formula & case & method & remark & result \\
\hline
gaseous IrH2Cl & name: chlorodihydridoiridium & ωB97M-V//ωB97X-D3(BJ) & - & Ir 5d share of the extra electron's orbital in the relaxed anion 86 %; Cl 3p share of the extra electron's orbital in the relaxed anion 12 %; root-mean-square radius of the extra electron's orbital in the relaxed anion 1.4 Å \\
gaseous IrCp(CO)(PMe3) & name: carbonyl(cyclopentadienyl)(trimethylphosphine)iridium & ωB97M-V//ωB97X-D3(BJ) & the ion is at best metastable & Ir 5d share of the extra electron's orbital in the relaxed anion 31 %; C 2p share of the extra electron's orbital in the relaxed anion 30 %; P 3p share of the extra electron's orbital in the relaxed anion 10 %; P 3s share of the extra electron's orbital in the relaxed anion 6 %; Ir 6s share of the extra electron's orbital in the relaxed anion 6 %; O 2p share of the extra electron's orbital in the relaxed anion 5 % \\
gaseous Ir(MeCp)(CO) & name: carbonyl(methylcyclopentadienyl)iridium & ωB97M-V//ωB97X-D3(BJ) & - & Ir 5d share of the extra electron's orbital in the relaxed anion 52 %; C 2p share of the extra electron's orbital in the relaxed anion 38 %; O 2p share of the extra electron's orbital in the relaxed anion 7 %; root-mean-square radius of the extra electron's orbital in the relaxed anion 1.9 Å \\
gaseous Ir(O2CH)3 & name: tris(formato)iridium & ωB97M-V//ωB97X-D3(BJ) & - & Ir 5d share of the extra electron's orbital in the relaxed anion 81 %; O 2p share of the extra electron's orbital in the relaxed anion 14 %; root-mean-square radius of the extra electron's orbital in the relaxed anion 1.4 Å \\
gaseous IrCl2 & name: iridium dichloride & ωB97M-V//ωB97X-D3(BJ) & - & Ir 5d share of the extra electron's orbital in the relaxed anion 94 %; Cl 3p share of the extra electron's orbital in the relaxed anion 5 %; root-mean-square radius of the extra electron's orbital in the relaxed anion 1.2 Å \\
gaseous IrOI & name: iodooxoiridium & ωB97M-V//ωB97X-D3(BJ) & a ground state's spin is unsure & Ir 5d share of the extra electron's orbital in the relaxed anion 56 %; O 2p share of the extra electron's orbital in the relaxed anion 29 %; Ir 6s share of the extra electron's orbital in the relaxed anion 6 %; I 5p share of the extra electron's orbital in the relaxed anion 6 %; root-mean-square radius of the extra electron's orbital in the relaxed anion 1.6 Å \\
gaseous Ir(C5Me5)(CO) & name: carbonyl(pentamethylcyclopentadienyl)iridium & ωB97M-V//ωB97X-D3(BJ) & - & Ir 5d share of the extra electron's orbital in the relaxed anion 45 %; C 2p share of the extra electron's orbital in the relaxed anion 40 %; O 2p share of the extra electron's orbital in the relaxed anion 8 %; root-mean-square radius of the extra electron's orbital in the relaxed anion 2.0 Å \\
gaseous Ir(EtCp)(C2H4) & name: (ethylcyclopentadienyl)(ethylene)iridium & ωB97M-V//ωB97X-D3(BJ) & - & Ir 5d share of the extra electron's orbital in the relaxed anion 55 %; C 2p share of the extra electron's orbital in the relaxed anion 33 %; H 1s share of the extra electron's orbital in the relaxed anion 4 %; root-mean-square radius of the extra electron's orbital in the relaxed anion 1.9 Å \\
gaseous IrH(PF3)2 & name: hydridobis(trifluorophosphine)iridium & ωB97M-V//ωB97X-D3(BJ) & - & Ir 5d share of the extra electron's orbital in the relaxed anion 30 %; Ir 6s share of the extra electron's orbital in the relaxed anion 16 %; P 3p share of the extra electron's orbital in the relaxed anion 15 %; P 3s share of the extra electron's orbital in the relaxed anion 15 %; F 2p share of the extra electron's orbital in the relaxed anion 6 %; H 1s share of the extra electron's orbital in the relaxed anion 5 % \\
gaseous Ir(CO)(N2) & name: carbonyl(dinitrogen)iridium & ωB97M-V//ωB97X-D3(BJ) & - & Ir 5d share of the extra electron's orbital in the relaxed anion 90 %; Ir 6s share of the extra electron's orbital in the relaxed anion 4 %; root-mean-square radius of the extra electron's orbital in the relaxed anion 1.3 Å \\
gaseous IrCl(OH) & name: chloro(hydroxo)iridium & ωB97M-V//ωB97X-D3(BJ) & - & Ir 5d share of the extra electron's orbital in the relaxed anion 96 %; root-mean-square radius of the extra electron's orbital in the relaxed anion 1.1 Å \\
gaseous Ir(hfac) & name: (hexafluoroacetylacetonato)iridium & ωB97M-V//ωB97X-D3(BJ) & spin-contaminated & Ir 5d share of the extra electron's orbital in the relaxed anion 75 %; O 2p share of the extra electron's orbital in the relaxed anion 15 %; share of the extra electron's orbital in the relaxed anion that lies outside the free atoms' occupied shells 7 %; root-mean-square radius of the extra electron's orbital in the relaxed anion 1.4 Å \\
gaseous IrH2F2 & name: difluorodihydridoiridium & ωB97M-V//ωB97X-D3(BJ) & - & Ir 5d share of the extra electron's orbital in the relaxed anion 81 %; F 2p share of the extra electron's orbital in the relaxed anion 18 %; root-mean-square radius of the extra electron's orbital in the relaxed anion 1.3 Å \\
gaseous IrMeF3 & name: trifluoro(methyl)iridium & ωB97M-V//ωB97X-D3(BJ) & - & Ir 5d share of the extra electron's orbital in the relaxed anion 80 %; F 2p share of the extra electron's orbital in the relaxed anion 15 %; root-mean-square radius of the extra electron's orbital in the relaxed anion 1.3 Å \\
gaseous IrF3(OH) & name: trifluoro(hydroxo)iridium & ωB97M-V//ωB97X-D3(BJ) & - & Ir 5d share of the extra electron's orbital in the relaxed anion 76 %; F 2p share of the extra electron's orbital in the relaxed anion 21 %; root-mean-square radius of the extra electron's orbital in the relaxed anion 1.3 Å \\
gaseous IrH(PF3) & name: hydrido(trifluorophosphine)iridium & ωB97M-V//ωB97X-D3(BJ) & - & Ir 5d share of the extra electron's orbital in the relaxed anion 48 %; Ir 6s share of the extra electron's orbital in the relaxed anion 47 %; root-mean-square radius of the extra electron's orbital in the relaxed anion 1.6 Å \\
gaseous IrCl2(OH) & name: dichloro(hydroxo)iridium & ωB97M-V//ωB97X-D3(BJ) & - & Ir 5d share of the extra electron's orbital in the relaxed anion 71 %; Cl 3p share of the extra electron's orbital in the relaxed anion 14 %; Ir 6s share of the extra electron's orbital in the relaxed anion 9 %; root-mean-square radius of the extra electron's orbital in the relaxed anion 1.5 Å \\
gaseous IrCp(C2Me2) & name: (2-butyne)(cyclopentadienyl)iridium & ωB97M-V//ωB97X-D3(BJ) & - & Ir 5d share of the extra electron's orbital in the relaxed anion 55 %; C 2p share of the extra electron's orbital in the relaxed anion 39 %; root-mean-square radius of the extra electron's orbital in the relaxed anion 2.0 Å \\
gaseous Ir(CO)2 & name: dicarbonyliridium & ωB97M-V//ωB97X-D3(BJ) & - & Ir 5d share of the extra electron's orbital in the relaxed anion 76 %; Ir 6s share of the extra electron's orbital in the relaxed anion 21 %; root-mean-square radius of the extra electron's orbital in the relaxed anion 1.4 Å \\
gaseous Ir(NH2)3 & name: triamidoiridium & ωB97M-V//ωB97X-D3(BJ) & - & Ir 5d share of the extra electron's orbital in the relaxed anion 55 %; N 2p share of the extra electron's orbital in the relaxed anion 21 %; N 2s share of the extra electron's orbital in the relaxed anion 9 %; Ir 6s share of the extra electron's orbital in the relaxed anion 8 %; share of the extra electron's orbital in the relaxed anion that lies outside the free atoms' occupied shells 4 %; root-mean-square radius of the extra electron's orbital in the relaxed anion 1.7 Å \\
gaseous IrF2(OH) & name: difluoro(hydroxo)iridium & ωB97M-V//ωB97X-D3(BJ) & - & Ir 5d share of the extra electron's orbital in the relaxed anion 76 %; O 2p share of the extra electron's orbital in the relaxed anion 21 %; root-mean-square radius of the extra electron's orbital in the relaxed anion 1.3 Å \\
gaseous IrMe & name: methyliridium & ωB97M-V//ωB97X-D3(BJ) & - & Ir 5d share of the extra electron's orbital in the relaxed anion 97 %; root-mean-square radius of the extra electron's orbital in the relaxed anion 1.2 Å \\
gaseous Ir(O)H & name: hydridooxoiridium & ωB97M-V//ωB97X-D3(BJ) & - & Ir 5d share of the extra electron's orbital in the relaxed anion 39 %; Ir 6s share of the extra electron's orbital in the relaxed anion 37 %; O 2p share of the extra electron's orbital in the relaxed anion 18 %; root-mean-square radius of the extra electron's orbital in the relaxed anion 1.6 Å \\
gaseous Ir(acac)(CO) & name: (acetylacetonato)(carbonyl)iridium & ωB97M-V//ωB97X-D3(BJ) & - & Ir 5d share of the extra electron's orbital in the relaxed anion 60 %; Ir 6s share of the extra electron's orbital in the relaxed anion 34 %; root-mean-square radius of the extra electron's orbital in the relaxed anion 1.5 Å \\